Calculated properties

formula, space group, system, method, remark, result
reaction Si(CH3)2(N(C(CH3)(NCH(CH3)2))(CH(CH3)2))* → iPr-amd* + Si(CH3)2* on Cu(111), -, "iPr-amd: N,N'-diisopropylacetamidinate", r2SCAN+rVV10//rev-vdW-DF2, the same calculation in rev-vdW-DF2 missed its lab check, activation barrier from the adsorbed reactant 0.63 eV
gas-phase ion-pair dissociation e⁻ + WF2Cl4 → WF2Cl3⁺ + Cl⁻ + e⁻, -, -, B2GP-PLYP-D3(BJ)//ωB97X-D3(BJ), not checked against measurements, thermochemical threshold energy at 0 K 7.53 eV
InGaZnO4 (amorphous), -, "O atom (bonded to 2 In, 1 Ga and 1 Zn; to 2 In and 1 Zn without the defect; 3.41 Å from the defect) at interstitial H (charge +1; as a hydroxyl; nearest metals Ga at 2.3 Å, Zn at 2.6 Å, In at 2.8 Å, In at 2.9 Å and In at 3.0 Å)", r2SCAN, such values missed their lab check; a learned potential made the glass; includes a lasting rearrangement of the glass, quadrupole coupling C_Q of ¹⁷O 2.30 MHz; field-gradient asymmetry η 0.83
aqueous cleavage of the Si-O bond of Si(OH)2-O in the ring Si(OH)2O(SiH2O)2 (a cluster model of strained SiO2) by F⁻, -, "explicit solvation by 3 further H2O, 1 mol dm⁻³ etchant, by an associative mechanism", B3LYP-D4/C-PCM, this method missed its lab check, Gibbs energy rise at 25 °C (between the two points that set ωB97M-V's barrier) 52.1 kJ/mol
amorphous HfO2 between Pt(111) electrodes, -, Hf atom (bonded to 7 O at 2.06 to 2.76 Å; 4.0 Å into the amorphous HfO2 from the electrode's outer plane) in a stack, r2SCAN ΔSCF, "atoms' shifts narrowly missed their lab check; one small model of the interface; the stack has a lower, rebuilt form; the shift's zero is unsure by a few tenths of an eV; the frozen core made Hf's shifts 21% too large in test molecules", core-level Hf 4f binding-energy shift (relative to the mean line 3 to 5.5 Å from the metal in the amorphous HfO2) -0.01 eV
acetone adsorbed on bare Cu2O(111), -, "not dissociated, surface concentration 0.81E14 cm-2", r2SCAN+rVV10, -, deformation energy of the surface 0.44 eV; deformation energy of the adsorbate 0.09 eV; interaction energy of the deformed adsorbate and surface -1.84 eV; nonlocal dispersion term of the adsorption energy -0.27 eV
Ta2AlC MAX phase, P63/mmc, r2SCAN structure, r2SCAN+SOC + Boltzmann transport with a constant mean free path, the same calculation in r2SCAN missed its lab check; so anisotropic that a polycrystal's value can lie far from the mean, ordinary weak-field Hall coefficient at 295 K (negative if electron-like) (field along a) -4.17 ×10⁻¹⁰ m³/C; ordinary weak-field Hall coefficient at 295 K (negative if electron-like) (field along c) -1.10 ×10⁻¹⁰ m³/C; ordinary weak-field Hall coefficient at 295 K (negative if electron-like) (averaged over directions) -3.15 ×10⁻¹⁰ m³/C
O2 as a molecular interstitial in an amorphous Ga2O3 matrix, -, "relative to O2 gas with EF at the conduction band minimum, for a void-adjacent site whose q = 0 configuration is triplet O2 with neither O metal-bound", HSE06, "a learned potential made the glass; not checked against measurements, and a related check on crystals missed; without dispersion; one site in one model", formation energy (charge 0) 1.11 eV; formation energy (charge -1) 0.76 eV; formation energy (charge -2) -1.09 eV